First-principles data

Crystal & Symmetry & Case & Method & Remark & Result \\
\hline
K$_{5}$AuBi$_{2}$ & R-3m & neutral K vacancy (V$_\text{K}$) (next to 6 Bi and 8 K), simulation box of 32 atoms & DFT-PBEsol & doubtful: the moment doesn't fit the electron count, so bands are partly filled on this k-mesh & total magnetic moment per cell 0.785 μB; maximum local spin moment 0.046 μB \\
Ta$_{2}$O$_{5}$ & Cmmm & Sn atom occupying a Ta lattice site (Sn$_\text{Ta}$), 1/8 substitution & DFT-r2SCAN & doubtful: the moment doesn't fit the electron count, so bands are partly filled on this k-mesh & total magnetic moment per cell 0.552 μB; maximum local spin moment 0.053 μB \\
Cs2PbZn2S4 & C2/m & Sb substituting for S (3-fold site), 1 in 12 & DFT-r2SCAN & - & total magnetic moment per cell 1 μB; maximum local spin moment 0.164 μB \\
MgMnC2O6 & R-3 & S substituting for O, 1 in 18 & DFT-r2SCAN & - & total magnetic moment per cell 15 μB; maximum local spin moment 4.483 μB \\
Rb$_{2}$HfClBr$_{5}$ & I4mm & Te atom occupying a Br lattice site (Te$_\text{Br}$) (5-fold site), 1/20 substitution & DFT-HSE06 & - & total magnetic moment per cell 1 μB; maximum local spin moment 0.548 μB \\
CdZn$_{2}$S$_{3}$ & Cm & In atom occupying a Cd lattice site (In$_\text{Cd}$) (site 2 of 2), 1/6 substitution & DFT-PBEsol & doubtful: the moment doesn't fit the electron count, so bands are partly filled on this k-mesh & total magnetic moment per cell 0.750 μB; maximum local spin moment 0.157 μB \\
UV2O6 & P-31m & Nb substituting for V, 16.7% Nb & DFT-r2SCAN & - & total magnetic moment per cell 12 μB; maximum local spin moment 1.254 μB \\
orthorhombic CuGeO3 & Pmma & As substituting for Ge, 1 in 8 & MVS & not the ground state; doubtful: the moment doesn't fit the electron count, so bands are partly filled on this k-mesh & total magnetic moment per cell 4.001 μB; maximum local spin moment 0.597 μB \\
In6ReO12 & R-3 & neutral O vacancy (4-fold site), 38-atom cell & EV93 & - & total magnetic moment per cell 1.999 μB; maximum local spin moment 0.803 μB \\
mullite-type Bi$_{2}$Al$_{4}$O$_{9}$ & - & As atom occupying an O lattice site (As$_\text{O}$) (site 3 of 4), 1/18 substitution & PBEsol+SOC & - & total magnetic moment per cell 0.999 μB; maximum local spin moment 0.341 μB; maximum absolute m$_{orb}$ over all atomic sites 0.017 μB \\
CdSnZnO$_{3}$ & P2$_{1}$/m & Cu atom occupying a Zn lattice site (Cu$_\text{Zn}$), 1/4 substitution & r²SCAN+rVV10 & - & total magnetic moment per cell 1 μB; maximum local spin moment 0.637 μB \\
Ca$_{2}$BiAsO$_{6}$ & Cmc2$_{1}$ & Ti atom occupying a Bi lattice site (Ti$_\text{Bi}$), 1/4 substitution & DFT-r2SCAN & - & total magnetic moment per cell 1 μB; maximum local spin moment 0.587 μB \\
Ga5AlP5As & P3m1 & neutral Ga vacancy (site 1 of 5), 48-atom cell & PBEsol+SOC & doubtful & total magnetic moment per cell 0.915 μB \\
Ba$_{3}$NbFe$_{2}$O$_{9}$ & P-3m1 & Rh atom occupying a Fe lattice site (Rh$_\text{Fe}$), 1/4 substitution & DFT-HSE06 & - & total magnetic moment per cell 14.87 μB; maximum local spin moment 4.137 μB \\
NaLa$_{2}$C$_{3}$O$_{9}$F & P-6m2 & P atom occupying an O lattice site (P$_\text{O}$) (3-fold site), 1/27 substitution & DFT (LDA) & - & total magnetic moment per cell 1 μB; maximum local spin moment 0.848 μB \\
rock-salt PbS & - & Rh atom occupying a Pb lattice site (Rh$_\text{Pb}$), 1/16 substitution & DFT-PBEsol & doubtful & total magnetic moment per cell 1 μB; maximum local spin moment 0.321 μB \\
CsMgTlF$_{4}$ & I4mm & neutral F vacancy (V$_\text{F}$) (2-fold site), simulation box of 35 atoms & DFT-r2SCAN & - & total magnetic moment per cell 0.999 μB; maximum local spin moment 0.049 μB \\
CaSnO$_{3}$ & R-3 & Cu atom occupying a Ca lattice site (Cu$_\text{Ca}$), 1/8 substitution & DFT-r2SCAN & - & total magnetic moment per cell 1 μB; maximum local spin moment 0.656 μB \\
wolframite-type GaTaO$_{4}$ & P2/c & Lu atom occupying a Ta lattice site (Lu$_\text{Ta}$), 1/8 substitution & DFT-PBEsol & doubtful: two programs disagree under PBEsol & total magnetic moment per cell 2 μB \\
Sr2CuSi2O7 & P-421m & Bi substituting for Cu, 1 in 4 & Hartree-Fock & - & total magnetic moment per cell 2 μB; maximum local spin moment 0.939 μB \\
orthorhombic CaVO$_{3}$ & Pnma & Bi atom occupying a Ca lattice site (Bi$_\text{Ca}$), 1/8 substitution & GAM & doubtful: the cells may be in different spin or electronic states, so their differences needn't come from the stated change & total magnetic moment per cell 8.999 μB \\
cubic SnO$_{2}$ & Pa-3 & Rh atom occupying a Sn lattice site (Rh$_\text{Sn}$), 1/16 substitution & TM & - & total magnetic moment per cell 0.995 μB; maximum local spin moment 0.548 μB \\
ZnTe & P6422 & Ti substituting for Zn, 1 in 12 & PBEsol+U & doubtful: the run may have ended in a false, metastable or unconverged electronic or spin state & total magnetic moment per cell 0.192 μB; maximum local spin moment 0.230 μB \\
Bi$_{2}$Ge$_{3}$O$_{9}$ & P6$_{3}$/m & Ti atom occupying a Bi lattice site (Ti$_\text{Bi}$), 1/4 substitution & LDA+U & - & total magnetic moment per cell 0.998 μB; maximum local spin moment 0.881 μB \\